DFT results

Crystal & Space group & System & Theory & Result \\
\hline
TiSSe & P3m1 & 2D sheet, layer count 1 & MS2 & theoretical energy gap 0.00 eV \\
ordered CoNiSi₃.₅Ge₀.₅ & Fmm2 & indium dopant on a silicon site (InSi) (site 1 of 5), substitution level 1/14 & r2SCAN & D(E) averaged from about 0.4 eV below to about 0.4 eV above E_F 0.223 states/eV per atom \\